At the PBEsol level, orthorhombic Ru2Co3Mn (No. 38) shows an average distance between Co and its 12 nearest neighbours of 2.509 angstrom. According to PBEsol, TiCo7Ni (Imm2) has an average distance between Co and its 12 nearest neighbours of 2.473 angstrom.